{"formula": "acetic acid adsorbed on Si(111), with one H on each top Si atom", "case": "not dissociated, surface concentration 0.87E14 cm-2", "xc": "CCSD(T)-corrected RPA+rSE//r2SCAN+rVV10", "remark": "not checked against measurements; at best metastable, as a reacted form is lower in r2SCAN+rVV10", "Ead (negative values indicate attraction to the surface) [eV]": -0.21}